PBEsol ΔSCF on r²SCAN+rVV10 geometries predicts that a surface W atom (bonded to 2 H and 10 W, and to 2 C of the adsorbate; 0.2 Å above the adsorbate-free surface's top heavy atom) beside intact adsorbed (2,4-dimethylpentadienyl)(ethylcyclopentadienyl)ruthenium on bare W(110) (coverage 0.88 per nm²) (remark: its lab check passed, but had no case like this; partly dissociated, with a bond stretched by over 18%) has a W 4f7/2 BE (vs. E_F, one-point calibration to experiment) of 31.61 eV and a ΔE_B(W 4f7/2) relative to the substrate line of 0.21 eV.